Computed values

OH-terminated α-cristobalite SiO2(101) with 4.9 single Si-OH groups per nm², band of the Si-O stretch of OH bonded to Si (mixed with the bend of OH bonded to Si; motion of the slab's own bonds; 9 modes per cell) at the reacting site before the step O-H* + Si(nPr)(OMe)3 → O-Si(nPr)(OMe)2* + MeOH, in-plane cell area of 1.6 nm² by PBEsol -> average length of the stretching bonds 1.641 Å
amorphous In-Ga-Zn oxide (In:Ga:Zn = 2:3:1), O atom (bonded to 2 Ga and 1 Zn at 1.83 to 1.97 Å), defect-free, quenched sample 8 by LAK on r²SCAN geometries (remark: such values missed their lab check; a learned potential made the glass) -> oxygen-17 quadrupolar coupling C_Q 5.06 MHz
amorphous In-Zn oxide (In:Zn = 1:1), O atom (bonded to 1 In and 3 Zn; 3.73 Å from the defect) at interstitial H (charge +1; as a hydroxyl; nearest metals Zn at 2.3 Å, Zn at 2.3 Å, Zn at 2.6 Å, Zn at 2.9 Å and In at 3.0 Å) by HSE06 on r²SCAN geometries (remark: such values missed their lab check; a learned potential made the glass) -> oxygen-17 quadrupolar coupling C_Q 2.29 MHz
amorphous In-Zn oxide (In:Zn = 1:2), In atom (bonded to 5 O; to 6 O without the defect; 2.48 Å from the defect) at an O vacancy holding one H (charge -1; as H on metal; the missing O was bonded to 2 In and 2 Zn; nearest metals Zn at 1.9 Å, In at 2.1 Å, Zn at 2.4 Å, In at 2.5 Å and Zn at 2.9 Å) by LAK on r²SCAN geometries (remark: such values missed their lab check, which had only other elements; a learned potential made the glass; it may ionize in a larger cell; metals trap two of the electrons, and in HSE06 such forms are almost never as stable as charge +1; includes a lasting rearrangement of the glass) -> ¹¹⁵In quadrupolar coupling constant C_Q 263 MHz